Rb3LaCl6 [No. 148], Ba atom occupying a La lattice site, site fraction 1/4 / DFT (PBEsol) / net spin moment of the cell 1 μB / largest spin moment on one atom 0.122 μB
RbO4Br [Pnma], (100) surface, 9.4 Å film / N12-SX / electron affinity 2.66 eV
RhCo2Ni3Al6 [No. 38], Pd atom occupying a Co lattice site (site 2 of 2), site fraction 1/4 / DFT (r2SCAN) / substitution energy -0.73 eV
KBaMo6Te6 [No. 174] / optB88-vdW / volume 27.0 Å³/atom
Y2ScGaN4 [C2/m] / r2SCAN+D3(BJ) / mean electron mass 0.32 m_e
SrCaAuN [P21/m], Pb substituting for Ca, 1 in 8 / DFT (LDA) (remark: doubtful: it includes the strain energy of another functional's geometry) / substitution energy 1.74 eV
(11-20) Ga4AlP5 surface [No. 160], 3.8 Å slab / DFT (PBEsol) / surface energy 0.72 J/m2
Na2HgSe2 [I4/mmm], (100) surface, 10.6 Å film / hybrid DFT (HSE06) / calculated band gap 1.15 eV
La5RuSn2 [Pbam], (010) surface, 12.5 Å film / PET-OMat-S (machine-learned potential) / surface energy 0.72 J/m2
(001) Ti5Ru6Al surface [No. 71], 12.9 Å slab / hybrid DFT (HSE06) / work function 4.47 eV
Ag2TlAsS4 [No. 23] / hybrid DFT (HSE06) (remark: doubtful) / volume 24.4 Å³/atom
PdNiAu2Sn4 [No. 10], Ge atom occupying a Sn lattice site (6-fold site), site fraction 1/16 / DFT (PBEsol) / density of states within about 0.4 eV of the Fermi level 0.413 states/eV per atom
Ba3LaSn2O9 [No. 164], neutral Ba-site vacancy (site 1 of 2), vs. pure elements, 30 atoms/cell / SevenNet-0 (machine-learned potential) / defect formation energy 8.64 eV
CaRuP, (100)-oriented slab, thickness ≈ 12 Å, indices referred to the ordered cell, Sr substituted for the outermost Ca / DFT (PBEsol) / density of states within about 0.2 eV of the Fermi level 0.758 states/eV per atom
YGaO3 [No. 15], neutral O-site vacancy (site 1 of 3), vs. pure elements, 40 atoms/cell / SOGGA (remark: doubtful: it includes the strain energy of another functional's geometry) / defect formation energy 5.07 eV
MgV2O5 [Cmcm] / r2SCAN+D3(BJ) (remark: doubtful) / hole mass (harmonic mean over directions) 5.393 m_e
MgZnSSe [No. 186], neutral antisite Mg on the Zn sublattice, 32 atoms/cell / GW (G₀W₀@r2SCAN) / calculated widest gap near the Fermi level 3.669 eV / calculated gap between filled and empty levels 3.669 eV
(101) Ta5W4Zn surface [No. 123], 9.5 Å slab / DFT (r2SCAN) / mean distance to the nearest neighbour 2.691 Å / distance between the film's outermost nuclei 8.479 Å / shortest distance between two atoms 2.554 Å
(010) Li2Ba2ZrS5 surface [No. 12], 8.0 Å slab / r2SCAN+rVV10 / surface energy 0.71 J/m2
Ga7Te10 [No. 155], vanadium atom occupying a Te lattice site (site 4 of 5), site fraction 1/20 / TASK / net spin moment of the cell 3 μB / largest spin moment on one atom 2.717 μB
NbW3Mo [Fmm2] / DFT (r2SCAN) / lattice constant a 3.181 Å / lattice constant b 4.504 Å / lattice constant c 22.61 Å / density 15.18 g/cm³ / mean distance to the nearest neighbour 2.732 Å / shortest distance between two atoms 2.722 Å
CuFeCoGe2 [No. 51] / hybrid DFT (HSE06) / density of states within about 0.4 eV of the Fermi level 0.284 states/eV per atom
Rb2As3 [No. 69], neutral interstitial Cu atom, 30 atoms/cell / hybrid DFT (HSE06) / calculated widest gap near the Fermi level 0.443 eV / calculated gap between filled and empty levels 0.000 eV
PbCO2Cl [C2/m], P substituting for C, 1 in 8 / evGW@r2SCAN (remark: doubtful: the cell's symmetry or starting geometry may have kept it from a lower structure) / calculated widest gap near the Fermi level 2.839 eV / calculated gap between filled and empty levels 2.839 eV